Calculated properties

| Formula | Case | Functional | Remark | Result |
|---|---|---|---|---|
| a-InGaZnO (In:Ga:Zn = 1:2:1) | Ga atom (bonded to 5 O at 1.88 to 2.01 Å), defect-free, quenched sample 5 | HSE06 on r2SCAN geometries | such values missed their lab check; a learned potential made the glass | ⁷¹Ga C_Q 20.6 MHz |
| gas-phase formation of PtH<sub>2</sub>(CO)<sub>2</sub> and BH<sub>2</sub>CH<sub>3</sub> from PtH(CH<sub>3</sub>)(CO)<sub>2</sub> and BH<sub>3</sub> via ligand exchange | - | PBE0-D3(BJ)//ωB97X-D3(BJ) | not checked against measurements | H(products) − H(reactants) at 298 K -67.2 kJ/mol |
| a shorted capacitor of monoclinic (P21/c) Hf0.5Zr0.5O2 (001) between Ta-ended TaN(111) electrodes | 8 cation planes thick, ordered alloy, clamped to the polar phase's lattice, twofold axis a along the polar phase's long axis, rock-salt TaN strained to fit the film, abrupt single-domain model | PBEsol with a finer k-mesh on r2SCAN+rVV10 geometries | the same calculation in HSE06 missed its lab check; a band edge may be pinned at the Fermi level | n-type Schottky barrier height Φ<sub>Bn</sub> (mean of the two interfaces) 0.30 eV; average p-type Schottky barrier height of the two interfaces 3.50 eV |
| Ru(0001) with 0.25 ML of O in hcp hollows, (2×2) | band of the antisymmetric deformation of CH3 bonded to N (mixed with the umbrella of CH3 bonded to N; the higher in wavenumber of 2 such; 16 modes per cell) at the reacting site after the step Hf(NMe2)4 → Hf(NMe2)3* + NMe2*, 1.0 nm² cell | PBEsol | such values missed their lab check in r2SCAN+rVV10; the product may have lower forms | intensity-weighted centroid of the harmonic frequencies 1415 1/cm |
| decomposition of surface-bound CH<sub>3</sub>CH<sub>2</sub>I to surface-bound C<sub>2</sub>H<sub>5</sub> and I on Mo(110) with 2.9 coadsorbed (CH<sub>3</sub>)<sub>3</sub>CN per nm² | 1.75 nm² cell | harmonic transition-state theory on rev-vdW-DF2 | this method missed its lab check on clean surfaces' barriers; any barrier to entering the layer is left out | base-10 logarithm of the reaction probability per incident gas molecule at 300 °C, if not blocked by the layer 0.0 |
| amorphous In-Ga-O with In:Ga = 1:5 | O atom (bonded to 1 In and 2 Ga at 1.81 to 2.05 Å), defect-free, quenched sample 4 | r2SCAN | such values missed their lab check; a learned potential made the glass | ¹⁷O QCC (C_Q) 6.06 MHz; EFG asymmetry parameter η 0.64 |
| substrate-free (0001) slab of 4 cation planes cut from hexagonal La<sub>2</sub>O<sub>3</sub> (space group P-3m1) | indexed on a 3.9 × 3.9 × 6.1 Å cell, 2×2 cell, with 1 H2O taken up on each face per 53 Å² cell | one-shot HSE06 on r2SCAN+rVV10 orbitals and geometries | the same calculation in r2SCAN+rVV10 missed its lab check; it may have no barrier to the lower form; only metastable | surface energy (mean of both faces, relative to the crystal and free H2O at 0 K) 0.47 J/m2; mean H<sub>2</sub>O uptake energy per molecule, relative to the adsorbate-free film (negative if downhill) -0.830 eV |
| a-InGaZnO (In:Ga:Zn = 2:3:1) | O atom (bonded to 1 In, 1 Ga and 2 Zn; to 1 In, 1 Ga and 1 Zn without the defect; 3.99 Å from the defect) at interstitial H (charge -1; as a hydroxyl; nearest metals Zn at 2.3 Å, Ga at 2.5 Å, In at 2.7 Å, In at 3.0 Å and Ga at 3.1 Å) | HSE06 on r2SCAN geometries | such values missed their lab check; a learned potential made the glass; it may ionize in a larger cell; metals trap two of the electrons, and in HSE06 such forms are almost never as stable as charge +1; includes a lasting rearrangement of the glass; the sign means little, as η is near 1 | ¹⁷O QCC (C_Q) 2.92 MHz |